Simulation summary

Q: What does rVV10 give for Ti3Se2 (space group I4/mmm) (on the lattice of Hf3Se2)?
A: The DOS within ~0.2 eV of EF is 0.702 states/eV per atom.

Q: What does rVV10 give for ZrTaSnSe6 (space group P3m1)?
A: The DOS within ~0.2 eV of EF is 0.323 states/eV per atom.

Q: What does v2-sregTM give for NbCo3Al2 (space group P4/mmm, No. 123) (under an applied pressure of 5 GPa)?
A: The DOS within ~0.2 eV of EF is 0.474 states/eV per atom.

Task: estimate the vdW-DF3-opt2 result for Ni2SnSb (space group P-6m2, No. 187) (+1.2% isotropic strain within the (0001) plane).
Answer: DOS within ~0.2 eV of EF 0.508 states/eV per atom, mean magnitude of the group velocity on the Fermi surface 6.443 10⁵ m/s, strain-induced change in total energy 2.502 meV per atom and average in-plane stress (σxx + σyy)/2 (tensile > 0) 2.222 GPa

Q: What does SCAN give for Ti2W2Ru (space group I4/mmm, No. 139)?
A: The DOS within ~0.2 eV of EF is 0.529 states/eV per atom.

Task: estimate the r²SCAN result for InZn2Sn (space group Fm-3m, No. 225).
Answer: DOS within ~0.2 eV of EF 0.416 states/eV per atom, unscreened plasma energy averaged over polarisation directions 10.56 eV and directionally averaged resistivity–mean free path product 7.036 10⁻¹⁶ Ω m²

Q: What does PBEsol give for CoRh (space group Amm2) (remark: doubtful)?
A: The DOS within ~0.2 eV of EF is 1.432 states/eV per atom and the largest local magnetic moment (spin contribution) is 1.746 μB.

Q: What does optB88-vdW give for Y4SiSeS2 (space group P2/m, No. 10)?
A: The DOS within ~0.2 eV of EF is 0.339 states/eV per atom.

Q: What does HSE06 give for dihafnium sulfide (Hf2S) (space group P-3m1, No. 164)?
A: The DOS within ~0.2 eV of EF is 0.189 states/eV per atom and the mean magnitude of the group velocity on the Fermi surface is 6.937 10⁵ m/s.

Task: estimate the HISS result for TaNiSi (space group F-43m) (+1% biaxial strain in the (001) plane).
Answer: DOS within ~0.2 eV of EF 0.452 states/eV per atom, mean magnitude of the group velocity on the Fermi surface 5.629 10⁵ m/s, strain-induced change in total energy 2.491 meV per atom and average in-plane stress (σxx + σyy)/2 (tensile > 0) 2.923 GPa

Q: What does r²SCAN give for LaOsH6 (space group R-3m, No. 166)?
A: The DOS within ~0.2 eV of EF is 0.127 states/eV per atom and the spin polarization ratio near the Fermi energy is -90.21 %.

Task: estimate the HISS result for HfPd2Ag (space group P4/mmm).
Answer: DOS within ~0.2 eV of EF 0.507 states/eV per atom, mean magnitude of the group velocity on the Fermi surface 5.431 10⁵ m/s, C11 223.4 GPa, C12 81.51 GPa, C13 144.5 GPa and C33 197.6 GPa

Task: estimate the r²SCAN+rVV10 result for V2W (space group I4/mmm, No. 139).
Answer: DOS within ~0.2 eV of EF 1.129 states/eV per atom and mean magnitude of the group velocity on the Fermi surface 4.307 10⁵ m/s

Q: What does r²SCAN give for In2BNAs2 (space group P3m1, No. 156)?
A: The DOS within ~0.2 eV of EF is 0.105 states/eV per atom.

Task: estimate the HISS result for La2CoCuC (space group P4/mmm, No. 123).
Answer: DOS within ~0.2 eV of EF 0.364 states/eV per atom

Q: What does r²SCAN give for ZrCuAl2 (space group P4/mmm, No. 123)?
A: The DOS within ~0.2 eV of EF is 0.370 states/eV per atom, the mean magnitude of the group velocity on the Fermi surface is 5.856 10⁵ m/s, the unscreened plasma energy averaged over polarisation directions is 4.853 eV, the basal-plane Drude plasma energy ħω_p is 4.586 eV, the c-axis Drude plasma frequency is 5.348 eV and the directionally averaged resistivity–mean free path product is 14.38 10⁻¹⁶ Ω m².